Calculated properties

Formula; Space group; Case; Functional; Result; measured
tetragonal CoIn3; P42/mnm, #136; -; DFT-r2SCAN; "calculated density 8.17 g/cm^3; cohesive energy 2.99 eV/atom; DOS(E_F) 0.23 per eV per atom"; -
triclinic MgAl2Ge2O8; P-1, #2; -; r2SCAN+rVV10; "calculated density 3.55 g/cm^3; energy above the lowest-energy combination of other phases 92 meV/atom; cohesive energy 5.66 eV/atom"; -
orthorhombic perovskite CaMnO3; -; -; DFT-r2SCAN; "calculated density 4.64 g/cm^3; energy above the lowest-energy combination of other phases 5 meV/atom; cohesive energy 5.39 eV/atom"; -
rhombohedral ZnSbAs; R3m, #160; -; r2SCAN+rVV10; "calculated density 6.72 g/cm^3; energy above the lowest-energy combination of other phases 284 meV/atom; cohesive energy 2.36 eV/atom; DOS(E_F) 0.313 per eV per atom"; -
zinc-blende MgTe; -; -; r2SCAN+rVV10; "calculated density 3.78 g/cm^3; energy above the lowest-energy combination of other phases -492 meV/atom; cohesive energy 3.19 eV/atom"; "MgTe (phase not stated): cohesive energy = 132 kcal/mol (four-coordinate structure); MgTe (wurtzite, P63mc): density = 3.86 g/cm³ (calculated density)"
Chevrel-phase YMo6S8; -; -; DFT-r2SCAN; "calculated density 5.60 g/cm^3; energy above the lowest-energy combination of other phases -29 meV/atom; cohesive energy 5.17 eV/atom; DOS(E_F) 0.37 per eV per atom"; -
trigonal CaNi2F6; P-31m, #162; -; r2SCAN+U; "calculated density 3.95 g/cm^3; energy above the lowest-energy combination of other phases 15 meV/atom"; -
tetragonal Ti4NbIn3; P4/mmm, #123; -; r2SCAN+rVV10; "calculated density 7.13 g/cm^3; energy above the lowest-energy combination of other phases -13 meV/atom; cohesive energy 4.56 eV/atom; DOS(E_F) 0.41 per eV per atom"; -
triclinic Tl3GeTe3; P-1, #2; -; r2SCAN+rVV10; "calculated density 7.51 g/cm^3; energy above the lowest-energy combination of other phases -14 meV/atom; cohesive energy 2.95 eV/atom"; density = 7.61 g/cm³ (experimental density, not X-ray)
orthorhombic LaAg2Sb2; Cmcm, #63; -; r2SCAN+rVV10; "calculated density 8.09 g/cm^3; energy above the lowest-energy combination of other phases 39 meV/atom; cohesive energy 3.88 eV/atom; DOS(E_F) 0.31 per eV per atom"; -
triclinic RuSi4P4; P1, #1; -; DFT-r2SCAN; "calculated density 3.70 g/cm^3; energy above the lowest-energy combination of other phases -75 meV/atom; cohesive energy 4.69 eV/atom"; -
CsGeTaSe3S2; P-1; no spin; DFT-r2SCAN; "calculated density 4.83 g/cm^3; cohesive energy 4.19 eV/atom"; -
Cu2ZnSiSe3S; P1; -; DFT-r2SCAN; "calculated density 5.01 g/cm^3; energy above the lowest-energy combination of other phases 5 meV/atom; cohesive energy 3.59 eV/atom"; -
tetragonal Sc4Cd3Zn; P4/mmm, #123; -; DFT-r2SCAN; "calculated density 5.76 g/cm^3; energy above the lowest-energy combination of other phases 4 meV/atom; DOS(E_F) 0.79 per eV per atom"; -
orthorhombic Sc2CuSi3; Fmmm, #69; -; DFT-r2SCAN; "calculated density 4.00 g/cm^3; energy above the lowest-energy combination of other phases 16 meV/atom; cohesive energy 4.97 eV/atom; DOS(E_F) 0.29 per eV per atom"; -
Li2ZnSiTe4; I-42m; -; DFT-r2SCAN; "calculated density 4.44 g/cm^3; energy above the lowest-energy combination of other phases 27 meV/atom; cohesive energy 2.91 eV/atom"; -